First-principles data

When the gas-phase reaction SiH4 + NH3 → SiH3(NH2) + H2 is calculated with r2SCAN-D4//PBE0-D3(BJ), the ΔH_rxn at 298 K is -31.5 kJ/mol. We ran LAK on r2SCAN geometries on an O atom (bonded to 2 Ga and 1 Zn; 2.83 Å from the defect) at an O vacancy (charge +2; the missing O was bonded to 3 Ga; nearest metals Ga at 2.0 Å, Ga at 2.1 Å, Ga at 2.2 Å, Zn at 2.7 Å and Zn at 3.1 Å) in a-InGaZnO (In:Ga:Zn = 1:2:1) (remark: such values missed their lab check; a learned potential made the glass) and found that its ¹⁷O quadrupole coupling constant (C_Q) is 4.04 MHz. When Al_5 cluster on the clean m-HfO2(-111) surface (lowest-energy structure found, unreacted with the surface) is calculated with rev-vdW-DF2 (remark: the same calculation in r2SCAN+rVV10 missed its lab check), the energy per atom relative to the bulk metal is 0.71 eV, the mean adsorption energy per atom relative to free atoms (positive = exothermic) is 2.64 eV and the ΔE of fission into supported clusters of size 3 and 2 is 1.41 eV. When the silicon nitride wet-etch step in which H2O cleaves the Si-N bond of the model cluster Si(OH)3-NHSiF3 in aqueous solution (3 additional explicit water molecules, pure water, associative mechanism) is calculated with r2SCAN-D4/SMD//B3LYP-D4 (remark: this method missed its lab check), the free energy of the pre-reaction complex with respect to the isolated reactants at 25 °C is 3.7 kJ/mol, the Gibbs free energy change for forming the intermediate adduct from the separated reactants at 25 °C is 68.5 kJ/mol, the relative Gibbs energy of TS2 (Si-N cleavage and H transfer, 25 °C, separated reactants = 0) is 70.1 kJ/mol and the free energy of the product complex with respect to the isolated reactants at 25 °C is -21.8 kJ/mol. We ran ωB97M-V//ωB97X-D3(BJ) on the gas-phase dissociation HfPh(OMe)3⁻ → Hf(OMe)3⁻ + Ph (remark: not checked against measurements; the ion is at best metastable) and found that its dissociation energy D_0 is 3.10 eV. When the reaction O-H* + SiCl4 → O-SiCl3* + HCl on amorphous Al2O3 with 7.2×10¹⁴ OH/cm² (1.11 nm² slab cell, gas phase at 10 Pa) is calculated with transition-state theory on HSE06-D3(BJ)//r2SCAN+rVV10 (remark: not checked against measurements; one patch of a glass that a learned potential made; other bonds change too; the slab has a lower form), the Arrhenius-form activation energy for release of the gaseous product from the surface at 250 °C is 0.40 eV and the common logarithm of k_des in s⁻¹ for the volatile product at 250 °C is 11.2. When the reaction SiI2OC(CH3)(CHC(CH3)(O))* → acac* + SiI2* on Si-terminated IrSi(011) (axes b < a < c) (acac: acetylacetonate) is calculated with harmonic transition-state theory on r2SCAN+rVV10//rev-vdW-DF2 (remark: the same calculation in rev-vdW-DF2 missed its lab check on barriers), the decadic logarithm of the forward rate coefficient in s⁻¹ at 200 °C is 0.2, the decadic logarithm of the forward rate coefficient in s⁻¹ at 300 °C is 2.8, the decadic logarithm of the forward rate coefficient in s⁻¹ at 400 °C is 4.6 and the log10(k_rev/s⁻¹) at 300 °C, per site at unit coverages is 2.3. When an O atom (bonded to 2 In and 2 Zn; 3.90 Å from the defect) at interstitial H (charge +1; as a hydroxyl; nearest metals Zn at 2.4 Å, Zn at 2.6 Å, Zn at 2.6 Å, Zn at 2.6 Å and Zn at 2.7 Å) in a-In-Zn-O (cation ratio In:Zn = 1:2) is calculated with DFT (r2SCAN) (remark: not checked against measurements; a learned potential made the glass; the structure isn't a minimum in HSE06; without the cell's charged background, about 0.2 eV higher per unit of positive charge; with the core hole its sign may differ), the O 1s binding energy shift in the initial-state approximation, relative to the O mean in the pristine film is 0.03 eV and the O 1s BE shift (initial state only, same atom, defective minus pristine) is -0.01 eV. When the etch step (*O)2SiF2 + HF(g) + HF(g) → (*O)SiF3 + *OH + HF(g) (HF breaking the Si-O back bond, with a second HF as the proton's relay; once the site has reacted with 1 HF) on amorphous SiO2 with a free OH density of 1.4 nm⁻² (Si site with initial bond lengths Si-F 1.58, 1.58 Å and Si-O 1.59, 1.60 Å, breaking the 1.60 Å bond, 1.45 nm² cell) is calculated with transition-state theory on rev-vdW-DF2//r2SCAN+rVV10 (remark: r2SCAN+rVV10 missed its lab check on barriers; a lower adsorbed state, with the proton already passed, may exist; one patch of a glass that a learned potential made; one site of one small amorphous model; the surface is metastable, as it has a lower form), the log10 k (k in s⁻¹, reaction from the adsorbed state, 25 °C) is 3.2, the log10 k (k in s⁻¹, reaction from the adsorbed state, 250 °C) is 6.7 and the log10 k (k in s⁻¹, reaction from the adsorbed state, 600 °C) is 8.6. When Ni(C6H5O3)(H2O)4⁺ (aq) (octahedral, triplet, ligand bound by 1 carbonyl O and 1 phenolic O; ligand, in any protonation state: maltolate) is calculated with ωB97M-V/SMD//B3LYP-D4 with no outer waters, the partial charge on Ni from IAO population analysis is 1.39 e, the intrinsic atomic orbital charge on the maltolate ligand is -0.73 e, the mean q_IAO per H₂O ligand is 0.09 e, the IAO partial charge of the most positively charged hydrogen atom is 0.434 e and the atomic spin population of nickel is 1.77. When a short-circuited TiN(111)/Al0.67Sc0.33N(0001)/TiN(111) capacitor with a wurtzite film and Ti-terminated electrodes (8 cation planes thick, ordered alloy with zigzag chains of the rarer cation, rock-salt TiN strained to fit the film, single domain, with 1/3 N added for each outermost cation at its top interface, polarized away from the top interface, at the interface that the polarization points toward) is calculated with r2SCAN+rVV10 (remark: not checked against measurements; the electrode is strained by up to 5.6%; an interface reacted), the vertical distance between the outermost film cations and the electrode's surface plane is 2.62 Å, the intralayer buckling of the electrode's 1st layer is 0.20 Å, the area-normalized Bader charge of the adjacent half-electrode is -0.13 e/nm², the mean Bader charge q_Bader of the film's outermost N is -2.23 e and the maximum height of the film's N atoms above its outermost cation plane is -0.55 Å. When an In atom (bonded to 7 O at 2.12 to 2.52 Å) in a-InGaZnO (In:Ga:Zn = 1:1:2) (melt-quench model no. 5, without defects) is calculated with r2SCAN with semicore states (remark: such values missed their lab check, which had only other elements; a learned potential made the glass), the ¹¹⁵In NMR quadrupolar coupling parameter C_Q is -111 MHz. When wz-GaN with a cation-site B concentration of 4.17% (unstressed, one Ga46B2N48 SQS, uniform polarity inversion across the flat-layer hexagonal state) is calculated with r2SCAN+rVV10, the volume per cation at the transition state is 22.18 Å3, the c/a ratio at the saddle point is 1.490 and the theoretical band-gap energy (at the transition state) is 2.10 eV. When polar orthorhombic (Pca21) Hf0.5Zr0.5O2 with Si on 6.25% of the cation sites (clamped to the polar phase's (111) plane at 0% biaxial strain, in its own lowest orientation, one quasi-random Hf15Zr15Si2O64 cell) is calculated with r2SCAN+rVV10, the effective coordination number around Si is 4.9, the average length of bonds to Si is 1.737 Å, the effective coordination number around Hf is 6.4, the average length of bonds to Hf is 2.116 Å, the effective coordination number around Zr is 6.5 and the average length of bonds to Zr is 2.132 Å. When the reaction TiCl2* → TiCl* + Cl* on N/Ti-terminated TiN(100) is calculated with optB88-vdW//rev-vdW-DF2 (remark: the same calculation in rev-vdW-DF2 missed its lab check; the saddle has no imaginary mode on a rigid slab), the energy barrier for the surface reaction from the adsorbed initial state is 1.61 eV. When the gas-phase dissociative electron attachment e⁻ + Si(nPr)(OMe) → Si(OMe)⁻ + nPr is calculated with PBE0-D3(BJ)//ωB97X-D3(BJ) (remark: not checked against measurements), the minimum energy thermochemically required for the reaction at 0 K is 2.29 eV. We ran r2SCAN+rVV10 on aluminum cluster (n = 6) on a bare ZrN(100) substrate (not reacted with the substrate) (remark: this method missed its lab check) and found that its energy of the heaped or upright form less the flat-lying form is 0.67 eV. We ran r2SCAN+rVV10 on W_3 cluster adsorbed on Ir(111) (lowest-energy 2D structure, lying flat) and found that its d_min(W-W) in the cluster is 2.50 Å, its d_min to surface Ir is 2.50 Å, its Bader net charge on the supported cluster (positive = electron-deficient) is 1.74 e, its net Hirshfeld spin moment of the cluster is 0.0 Bohr magnetons and its cluster–support adhesion energy, E_adh (gas-phase cluster fixed in the adsorbed geometry as reference, positive for binding) is 13.91 eV. When gas-phase ligand exchange between MoCl5 and SiH2Cl2 to form MoHCl4 and SiHCl3 is calculated with CCSD(T)//ωB97X-D3(BJ) (remark: not checked against measurements), the ΔrH(298 K) is -36.4 kJ/mol. We ran LAK on r2SCAN geometries on an O atom (bonded to 3 In at 2.06 to 2.14 Å) in a-InGaZnO (In:Ga:Zn = 3:1:2) (melt-quench model no. 1, without defects) (remark: such values missed their lab check; a learned potential made the glass) and found that its ¹⁷O quadrupole coupling constant (C_Q) is 4.51 MHz. When the O-site Cl dopant in a-Ga2O3 (site: O, original coordination: 3 Ga (1.86, 1.86, 1.91 Å), Fermi level: CBM, reference states: ½Cl2 and ½O2) is calculated with HSE06 (relaxed in HSE06) (remark: a learned potential made the glass; not checked against measurements; one site in one model; the ion has left its site, so it's more like an interstitial near a neutral vacancy; includes a lasting rearrangement of the glass), the E_f (q = -1) is 3.84 eV. We ran RPBE//rev-vdW-DF2 on the reaction CH2C* → CHC* + H* on Al/Co-terminated CoAl(110) and found that its energy barrier for the surface reaction from the adsorbed initial state is 0.97 eV. When the reaction EtOH → OEt* + H* (by O-H scission; EtOH = ethanol) on Cu(111) (clean surface) (0.88 nm² slab cell, gas phase at 10 Pa) is calculated with transition-state theory on optB88-vdW//r2SCAN+rVV10 (remark: r2SCAN+rVV10 missed its lab check on sticking probabilities), the Ea(from adsorbed state, 250 °C) in the Arrhenius rate law is 1.04 eV, the common logarithm of the forward reaction rate coefficient (per second, from the adsorbed state) at 250 °C is 2.9, the log10 kr (reverse reaction, kr in s⁻¹) at 250 °C is 3.1 and the log10 of the fraction of impinging molecules that react at 250 °C is -8.8. When O_i defect in amorphous In-Ga-Zn oxide, cation ratio In:Ga:Zn = 2:1:2 (relative to (1/2)O2 with EF at the CB minimum, site whose relaxed q = 0 state is a peroxy group, bonds in Å: first O to Ga 2.05 and In 2.24, second O to Ga 1.91 and In 2.21) is calculated with DD-PBE0 (remark: a learned potential made the glass; not checked against measurements, and a related check on crystals missed; one site in one model), the E_f (q = 0) is 1.05 eV and the E_f (q = -2) is -1.09 eV. When BH2OH on the (110) surface of tungsten is calculated with r2SCAN+rVV10//rev-vdW-DF2 (remark: the same calculation in rev-vdW-DF2 missed its lab check on binding energies), the ΔG_ads (harmonic approximation, 200 °C, 10 Pa) is -1.41 eV, the ΔG_ads (harmonic approximation, 300 °C, 10 Pa) is -1.13 eV and the ΔG_ads (harmonic approximation, 400 °C, 10 Pa) is -0.86 eV. We ran PBEsol ΔSCF on r2SCAN+rVV10 geometries on a C atom (bonded to 2 H and 2 C; one of 2 alike) of gaseous di-sec-butylamine (HNsBu2) (isolated molecule) and found that its vacuum-referenced C 1s core-level binding energy calibrated against one experimental peak is 290.27 eV and its C 1s binding energy shift relative to C bonded to 4 H in gas-phase CH4 is -0.57 eV. We ran DFT (r2SCAN) on an O atom (bonded to 1 In, 1 Ga and 1 Zn; 3.43 Å from the defect) at interstitial H (charge -1; as H on metal; nearest metals Zn at 1.7 Å, Zn at 1.7 Å, Ga at 3.3 Å, Zn at 3.5 Å and In at 3.7 Å) in a-InGaZnO4 at a low density of 5.53 g/cm³ (remark: not checked against measurements; a learned potential made the glass; usually not the lowest form at this charge; without the cell's charged background, about 0.2 eV higher per unit of positive charge; with the core hole its sign may differ) and found that its O 1s binding energy shift in the initial-state approximation, relative to the O mean in the pristine film is -0.18 eV and its O 1s BE shift (initial state only, same atom, defective minus pristine) is 0.08 eV. When a neutral C atom on Si's site in Si(001)-(2×1):H (surface supercell of 2.36 nm²) is calculated with r2SCAN+rVV10, the average C-host bond distance d_avg (surface atomic layer) is 1.97 Å, the average bond length between C in the second atomic layer and its host neighbors is 1.97 Å, the mean length of the C atom's bonds to the host (in the third atomic layer (between the dimer rows)) is 2.02 Å, the mean length of the C atom's bonds to the host (in the third atomic layer (under a dimer row)) is 1.98 Å, the mean length of the C atom's bonds to the host (in the fourth atomic layer (between the dimer rows)) is 2.02 Å and the mean length of the C atom's bonds to the host (in the fourth atomic layer (under a dimer row)) is 1.98 Å. When Sc in place of Hf at the 180° domain wall on (100) in polar orthorhombic (Pca21) HfO2 (with the tetragonal pattern kept and the polar layers in register, charge -1, defect at (0, 0, 0) of the non-polar parent's cell, one defect per 51 Å² of wall, wall moving with oxygen staying in its cation tetrahedron) is calculated with r2SCAN+rVV10 (remark: not checked against measurements; depends on the cell's width), the intrinsic domain-wall motion barrier (no defect) for the same wall area is 0.308 eV. When Cr on W's site beside an adatom of H in free-standing monolayer 2H-WSe2 is calculated with rev-vdW-DF2 (remark: the same atoms are lower as another defect; its spin or shape changed in this method; not checked against measurements), the formation energy when neutral (from bcc Cr, H2 gas and bcc W) is 1.66 eV. We ran HSE06 on r2SCAN geometries on an O atom (bonded to 3 In; 3.73 Å from the defect) at interstitial H (charge -1; as a hydroxyl; nearest metals Zn at 2.1 Å, Zn at 2.3 Å, Ga at 2.3 Å, In at 2.7 Å and In at 3.0 Å) in a-InGaZnO (In:Ga:Zn = 2:1:1) (remark: such values missed their lab check; a learned potential made the glass; it may ionize in a larger cell; metals trap two of the electrons, and in HSE06 such forms are almost never as stable as charge +1) and found that its ¹⁷O quadrupole coupling constant (C_Q) is 4.38 MHz. We ran scalar-relativistic CCSD(T) on a pair of neutral Ru and Tl atoms in vacuum (unrestricted formalism, lowest electronic state obtained) (remark: unlike r2SCAN's) and found that its N↑ − N↓ at 1.8 Å separation is 1.